Calculated properties

HSE06+SOC predicts that the junction between In$_{0.125}$Al$_{0.375}$Ga$_{0.5}$N and Al$_x$Ga$_{1-x}$N (x = 0.125) on GaN(0001) has a computed band gap E$_g$ of the second layer of 3.47 eV.